First-principles data

Crystal	System	Theory	Remark	d31 [pm/V]	d32 [pm/V]	d15 [pm/V]	d24 [pm/V]
holmium-doped Hf₀.₅Zr₀.₅O₂ in the polar Pca2_1 phase, Ho on 18.8% of cation sites with compensating V_O on 4.69% of O sites	fully relaxed (zero stress), one Hf₁₃Zr₁₃Ho₆O₆₁ SQS realization, single ferroelectric domain, Voigt axes 1 ∥ long lattice vector and 3 ∥ P counted from fluorite	r²SCAN+rVV10	not checked against measurements; the polar phase is strongly distorted; a more distorted form of the stress-free polar phase is lower	4.6	-2.1	4.9	10.3